Experimentally, unstrained MnPt (tetragonal, P4/mmm) has an ordered moment of 4.3 μB (for Mn, 290 K). With TM, we obtain for CuAu-I-type MnPt (+2.25% biaxial strain in the (110) plane, other dimensions held) a density of electronic states g(E) within roughly 0.4 eV on either side of the Fermi level of 0.455 states/eV per atom and a maximum site-projected spin moment of 3.846 μB.

With DFT-LDA, we obtain for intermetallic NbRh$_2$Sn in I4/mmm a density of electronic states g(E) within roughly 0.4 eV on either side of the Fermi level of 0.684 states/eV per atom.

Calculations on intermetallic Zr$_2$Ta$_2$AgAu in P4mm with HSEsol yield a density of electronic states g(E) within roughly 0.4 eV on either side of the Fermi level of 0.671 states/eV per atom.

With r2SCAN meta-GGA, we obtain for intermetallic FeCu$_3$ in P4/mmm a density of electronic states g(E) within roughly 0.4 eV on either side of the Fermi level of 0.672 states/eV per atom, a VRH shear modulus G of 55.77 GPa, a modulus of elasticity (Hill average) of 149.4 GPa, an elastic stiffness c11 of 191.0 GPa, an elastic stiffness c12 of 150.3 GPa and an elastic stiffness c13 of 128.4 GPa.

Calculations on the titanium nickel silicide TiNi$_2$Si$_2$ in Fmmm with DFT (PBEsol) yield a density of electronic states g(E) within roughly 0.4 eV on either side of the Fermi level of 0.679 states/eV per atom and a highest Γ-point phonon frequency of the simulation cell of 557.6 1/cm.

Calculations on intermetallic NbCo$_5$ in Cmmm with r2SCAN+rVV10 yield a density of electronic states g(E) within roughly 0.4 eV on either side of the Fermi level of 0.764 states/eV per atom, a spin polarization ratio near the Fermi energy of -49.86 % and a maximum site-projected spin moment of 1.755 μB.

Calculations on the hafnium scandium manganese germanide HfSc$_2$Mn$_3$Ge$_3$ in Amm2 with optB88-vdW yield a density of electronic states g(E) within roughly 0.4 eV on either side of the Fermi level of 0.835 states/eV per atom, a spin polarization ratio near the Fermi energy of -18.84 % and a maximum site-projected spin moment of 2.636 μB.

With r2SCAN meta-GGA, we obtain for CrMoRu in Imma a density of electronic states g(E) within roughly 0.4 eV on either side of the Fermi level of 0.739 states/eV per atom and a highest Γ-point phonon frequency of the simulation cell of 402.0 1/cm.

Calculations on intermetallic V$_8$NiPd$_2$Pt in C2/m with DFT-LDA yield a density of electronic states g(E) within roughly 0.4 eV on either side of the Fermi level of 1.061 states/eV per atom.

With r2SCAN meta-GGA, we obtain for the niobium vanadium sulfide NbVS$_5$ in Pnma a density of electronic states g(E) within roughly 0.4 eV on either side of the Fermi level of 0.321 states/eV per atom.

Calculations on Al$_3$In$_2$MgY$_3$La$_3$ in Imm2 with HSE06 hybrid DFT yield a density of electronic states g(E) within roughly 0.4 eV on either side of the Fermi level of 0.398 states/eV per atom, a VRH shear modulus G of 34.32 GPa, a modulus of elasticity (Hill average) of 85.21 GPa, a highest Γ-point phonon frequency of the simulation cell of 228.4 1/cm, a Poisson's ratio (Hill) of 0.241 and a polycrystalline P-wave velocity of 4.396 km s⁻¹.

With HSE06 hybrid DFT, we obtain for the yttrium tantalum arsenide YTaAs in I4/mmm (remark: doubtful) a density of electronic states g(E) within roughly 0.4 eV on either side of the Fermi level of 0.451 states/eV per atom.

Calculations on intermetallic HfZrMoNi in P4mm with r2SCAN meta-GGA yield a density of electronic states g(E) within roughly 0.4 eV on either side of the Fermi level of 0.810 states/eV per atom.

With DFT (PBEsol), we obtain for Sn5SiP6 in Cm a density of electronic states g(E) within roughly 0.4 eV on either side of the Fermi level of 0.112 states/eV per atom.

With DFT (PBEsol), we obtain for Y3PS2 in P-3m1 a density of electronic states g(E) within roughly 0.4 eV on either side of the Fermi level of 0.364 states/eV per atom and a highest Γ-point phonon frequency of the simulation cell of 323.5 1/cm.

With r2SCAN meta-GGA, we obtain for intermetallic Pt$_8$NiAg in P2/m a density of electronic states g(E) within roughly 0.4 eV on either side of the Fermi level of 1.062 states/eV per atom, a spin polarization ratio near the Fermi energy of -6.17 % and a maximum site-projected spin moment of 1.134 μB.

Calculations on Nb3Ru6In2Ga in Immm with DFT (PBEsol) yield a density of electronic states g(E) within roughly 0.4 eV on either side of the Fermi level of 0.209 states/eV per atom, a VRH shear modulus G of 109.2 GPa, a modulus of elasticity (Hill average) of 284.5 GPa, a highest Γ-point phonon frequency of the simulation cell of 242.2 1/cm, an enthalpy of mixing ΔH$_{mix}$ from the Fm-3m end members NbRu$_2$Ga and NbRu$_2$In of 6.675 meV per atom and a Poisson's ratio (Hill) of 0.302.

With optPBE-vdW, we obtain for LaO (lanthanum monoxide) in Fm-3m (remark: doubtful) a density of electronic states g(E) within roughly 0.4 eV on either side of the Fermi level of 0.467 states/eV per atom.

Calculations on the cobalt hafnium niobium silicide Co$_4$HfNbSi$_4$ in Cmmm with r2SCAN-L yield a density of electronic states g(E) within roughly 0.4 eV on either side of the Fermi level of 0.546 states/eV per atom and an enthalpy of mixing ΔH$_{mix}$ from the I4/mmm end members Co$_2$HfSi$_2$ and Co$_2$NbSi$_2$ of 2.215 meV per atom.

In experiments on unstrained Mn3CuN (tetragonal, P4/mmm), the ordered moment is 1.12 μB (for Mn, Mn III site, approximate). With DFT (PBEsol), we obtain for Mn3CuN in P-4m2 (on the lattice of Mn3GaN) a density of electronic states g(E) within roughly 0.4 eV on either side of the Fermi level of 0.879 states/eV per atom, a highest Γ-point phonon frequency of the simulation cell of 704.5 1/cm and a maximum site-projected spin moment of 2.135 μB.

With r2SCAN+D3(BJ), we obtain for ZrGe$_3$S$_2$Se$_6$ in Pm a density of electronic states g(E) within roughly 0.4 eV on either side of the Fermi level of 0.156 states/eV per atom.

Calculations on the scandium hafnium carbide Sc$_2$HfC$_2$ in Immm with GAM yield a density of electronic states g(E) within roughly 0.4 eV on either side of the Fermi level of 0.448 states/eV per atom.

With rSCAN, we obtain for CuAu-I-type MnIr (+5.4% shear strain between [110] and [001]) a density of electronic states g(E) within roughly 0.4 eV on either side of the Fermi level of 1.108 states/eV per atom and a maximum site-projected spin moment of 3.416 μB.

With BEEF-vdW, we obtain for intermetallic ZrTi$_5$Zn$_2$In$_4$ in I4mm a density of electronic states g(E) within roughly 0.4 eV on either side of the Fermi level of 0.969 states/eV per atom and an enthalpy of mixing ΔH$_{mix}$ from the P4/mmm end members Zr$_3$ZnIn$_2$ and Ti$_3$ZnIn$_2$ of 4.812 meV per atom.

Calculations on the strontium iridium aluminum silicide Sr$_2$Ir$_2$AlSi in P4mm with HSE06 hybrid DFT yield a density of electronic states g(E) within roughly 0.4 eV on either side of the Fermi level of 0.411 states/eV per atom and a highest Γ-point phonon frequency of the simulation cell of 385.4 1/cm.

Calculations on SnGe$_3$S$_2$Se$_6$ in Pm with rev-vdW-DF2 yield a density of electronic states g(E) within roughly 0.4 eV on either side of the Fermi level of 0.376 states/eV per atom and an enthalpy of mixing ΔH$_{mix}$ from the Pmn21 end members Sn$_2$SSe$_3$ and Ge$_2$SSe$_3$ of 19.50 meV per atom.

Calculations on intermetallic Mg$_2$NbAu$_3$ in P4/mmm with HSE06 hybrid DFT yield a density of electronic states g(E) within roughly 0.4 eV on either side of the Fermi level of 0.360 states/eV per atom.

Calculations on Sr2NiCuP2 in Amm2 with DFT (PBEsol) (remark: doubtful) yield a density of electronic states g(E) within roughly 0.4 eV on either side of the Fermi level of 0.402 states/eV per atom.

Calculations on Zn$_4$Ag$_2$Au$_4$SrBa in C2/m (at 6 GPa) with BEEF-vdW yield a density of electronic states g(E) within roughly 0.4 eV on either side of the Fermi level of 0.348 states/eV per atom.

Calculations on Bi$_4$Sc$_6$SeS in C2/m with HSE06 hybrid DFT yield a density of electronic states g(E) within roughly 0.4 eV on either side of the Fermi level of 0.346 states/eV per atom and a highest Γ-point phonon frequency of the simulation cell of 263.5 1/cm.

With DFT (PBEsol), we obtain for intermetallic Y$_6$Hg$_2$AlIn$_3$ in I4mm a density of electronic states g(E) within roughly 0.4 eV on either side of the Fermi level of 0.677 states/eV per atom, a VRH shear modulus G of 29.09 GPa, a modulus of elasticity (Hill average) of 76.45 GPa, an elastic stiffness c11 of 123.5 GPa, an elastic stiffness c12 of 19.50 GPa and an elastic stiffness c13 of 62.17 GPa.

With HSE06 hybrid DFT, we obtain for Ca4PdPtAu2P4 in Imm2 (remark: doubtful) a density of electronic states g(E) within roughly 0.4 eV on either side of the Fermi level of 0.178 states/eV per atom.